First-principles data

r2SCAN on HSE06 geometries predicts that a palladium-for-hafnium substitution (Pd(Hf)) in monoclinic hafnia (charge -3, spin 1/2, about C1 symmetry, nucleus: O with 4 Hf at 2.08 to 2.32 Å, 4.56 Å from the atom with the most spin) has a CQ(¹⁷O) of -0.71 MHz and a N↑ − N↓ in the atom's Voronoi cell of 0.007 electrons. PBEsol predicts that antipolar Pbca-Hf0.5Zr0.5O2 with 6.25% of the host cations replaced by strontium and 12.5% by tantalum (stress-free, one quasi-random Hf13Zr13Ta4Sr2O64 cell) (remark: not checked against measurements) has a shortest cell edge in the pseudocubic setting of 5.022 angstrom, a pseudocubic lattice parameter bpc, with apc ≤ bpc ≤ cpc of 5.076 angstrom and a length of the longest pseudocubic cell edge of 5.247 angstrom.